Computed values

PBE run on IrCoGeSi (P21, monoclinic), +3% (001) biaxial strain, out-of-plane dimension fixed finished: energy relative to the unstrained cell = 19.74 meV/atom, mean in-plane stress, positive in tension = 6.341 GPa